TaMoSe4, free-standing 2D crystal, uniaxially strained in-plane by +1%, normal to a shortest lattice vector; LDA (VWN); DOS within ~0.2 eV of EF 0.579 states/eV per atom
TiTaNb2Co4 [Amm2], [001] axis strained by +1.6%, remaining dimensions unchanged; GGA-PBEsol; DOS within ~0.2 eV of EF 0.959 states/eV per atom; strain energy per atom 2.777 meV/atom; uniaxial stress (tension positive) 4.493 GPa
TiCrCSi [R3m]; r²SCAN; DOS within ~0.2 eV of EF 0.918 states/eV per atom; average Fermi velocity 2.396 10⁵ m/s
WMo2ReSe8, sheet; GGA-PBE; DOS within ~0.2 eV of EF 0.402 states/eV per atom
TaWS4 [P-6m2], +0.5% (0001) biaxial strain; optB88-vdW; DOS within ~0.2 eV of EF 0.405 states/eV per atom; strain energy per atom 0.770 meV/atom; mean in-plane stress (negative in compression) 1.325 GPa
TiTaSi2 [P-6m2]; GGA-PBEsol; DOS within ~0.2 eV of EF 0.415 states/eV per atom; average Fermi velocity 6.629 10⁵ m/s
CoPdNiSi6 [Imm2], -0.8% uniaxial strain along [010]; r²SCAN; DOS within ~0.2 eV of EF 0.138 states/eV per atom; strain energy per atom 0.334 meV/atom; uniaxial stress (tension positive) -0.882 GPa
TiNi2Sn [Fm-3m]; rev-vdW-DF2; DOS within ~0.2 eV of EF 0.662 states/eV per atom; average Fermi velocity 3.080 10⁵ m/s
LaRhGa3 [I4mm]; rSCAN; DOS within ~0.2 eV of EF 0.565 states/eV per atom
L10 NiCu [P4/mmm], -0.8% biaxial strain in the (001) plane; GGA-PBEsol (remark: doubtful); DOS within ~0.2 eV of EF 1.113 states/eV per atom
Al3B5C [Amm2], on the lattice of Mg3B5C; revPBE; DOS within ~0.2 eV of EF 0.178 states/eV per atom
TlBi [Pm-3m]; r²SCAN; DOS within ~0.2 eV of EF 0.562 states/eV per atom; average Fermi velocity 11.43 10⁵ m/s
Cu2Al3 [Immm], +0.8% uniaxial deformation along [100]; PBE+D3(BJ); DOS within ~0.2 eV of EF 0.349 states/eV per atom
FeB-type titanium monosilicide [Pnma], +3% uniaxial deformation along [001]; GGA-PBE; DOS within ~0.2 eV of EF 0.349 states/eV per atom; strain energy per atom 10.85 meV/atom; uniaxial stress (tension positive) 7.477 GPa
InBNAs [P3m1]; GGA-PBEsol; DOS within ~0.2 eV of EF 0.376 states/eV per atom
InBNSb [P3m1]; AM05; DOS within ~0.2 eV of EF 0.132 states/eV per atom